First-principles data

DFT-r2SCAN predicts that Ga incorporated on the Mg sublattice in periclase (MgO) (1 out of 16) has a unit cell dimension a of 4.225 Å, a doped-site bond distance d$_{avg}$, averaged over the 6 nearest neighbours of 2.185 Å and a volumetric strain based on volume per atom of 2.163 %.
DFT-r2SCAN gives Nb incorporated on the Hf sublattice (3-fold site) in Hf$_3$C$_2$Si [P6$_3$/mmc, No. 194] (1 out of 18) a unit cell dimension a of 3.284 Å, a c-axis length of 18.52 Å, a doped-site bond distance d$_{avg}$, averaged over the 3 nearest neighbours of 2.204 Å and a volumetric strain based on volume per atom of -0.692 %.